First-principles data

r2SCAN run on Si: the Si(001) surface with 2 P and 4 H added, structure 987c8f finished: energy change from the start = -4.64 eV
r2SCAN run on BN: monolayer hexagonal BN with 1 C and 1 O added, and 3 B removed, structure ea5308 finished: energy change from the start = -1.25 eV
PBEsol run on Ru: the Ru(0001) surface with 1 C, 1 Ru and 3 H added, structure 10b3a3 finished: energy change from the start = -0.68 eV
PBEsol run on HfO2: polar orthorhombic HfO2 with 1 La, 1 O and 1 Ta added, and 2 Hf removed, in charge state −2, structure be27ce finished: energy change from the start = -0.30 eV
PBEsol run on ZrO2: monoclinic ZrO2 with 1 C added and 3 O removed, in charge state −1, structure 9a123b finished: energy change from the start = -0.74 eV
PBEsol run on configuration 209280 of the defect formed in alpha-quartz (SiO2) by adding 1 germanium and 3 oxygen atoms and removing 1 silicon finished: energy change from the start = -2.26 eV
PBEsol run on SiC: 4H-SiC with 3 C and 1 H added, and 1 Si removed, in charge state +1, structure 521a68 finished: energy change from the start = -0.74 eV
PBEsol run on Ge: germanium with 2 C added and 3 Ge removed, structure 9bc8b5 finished: energy change from the start = -0.25 eV
PBEsol run on Al2O3: α-Al2O3 with 1 Ga and 1 O added, and 1 Al removed, structure 140101 finished: energy change from the start = -0.26 eV
PBEsol run on GaN: GaN with 3 F added and 1 Ga removed, in charge state +1, structure e52953 finished: energy change from the start = -0.13 eV
PBEsol run on InSe: monolayer InSe with 2 O and 1 H added, and 1 In and 1 Se removed, structure 22c8c3 finished: energy change from the start = -3.09 eV
PBEsol run on TiN: the TiN(001) surface with 2 Al added and 1 N removed, structure 2fc3dc finished: energy change from the start = -0.56 eV
PBEsol run on AlN: AlN with 2 B and 1 Si added, and 2 Al removed, in charge state +2, structure 24f4db finished: energy change from the start = -2.50 eV